Within r²SCAN+SOC, neutral Au on the Zn site (AuZn) (5-fold site) in tetragonal Ba$_2$Au$_4$Zn$_3$Ga [#115] (30 atoms per supercell) is found to have a density of states within about 0.4 eV of the Fermi level of 0.422 states/eV per atom.
A neutral Ba vacancy (VBa) (next to 4 Ir and 4 Sn) in tetragonal Ba$_2$Ir$_2$SnSi [#99] (24 atoms per supercell) was studied in PBEsol, where its density of states within about 0.4 eV of the Fermi level equals 0.549 states/eV per atom.
Neutral Nb on the Se site (NbSe) in cubic Nb$_4$InTe$_4$Se$_4$ [#216] (52 atoms per supercell) was studied in PBEsol (remark: doubtful: the cells may differ in a second way, such as a distortion that only some of them made, so their differences needn't come from the stated change), where its density of states within about 0.4 eV of the Fermi level equals 0.536 states/eV per atom.
Neutral Sb on the Rh site (SbRh) in tetragonal LaIrRhSb$_2$ [#129] (30 atoms per supercell) was studied in HSE06, where its density of states within about 0.4 eV of the Fermi level equals 0.372 states/eV per atom.
Within r²SCAN+D3(BJ), P at the S position (PS) (site 1 of 4) in trigonal Hf$_3$Zr$_2$S$_8$Te$_2$ [#164] (sublattice concentration 1/32) is found to have a density of states within about 0.4 eV of the Fermi level of 0.147 states/eV per atom.
Within r2SCAN, hexagonal Pt (platinum) [#194] is found to have a density of states within about 0.4 eV of the Fermi level of 1.482 states/eV per atom.
Within PBEsol, Pt9AlSn2 [P4/mmm] is found to have a density of states within about 0.4 eV of the Fermi level of 0.404 states/eV per atom.
trigonal NbWIrO$_9$ [#143] was studied in r2SCAN, where its density of states within about 0.4 eV of the Fermi level equals 0.325 states/eV per atom.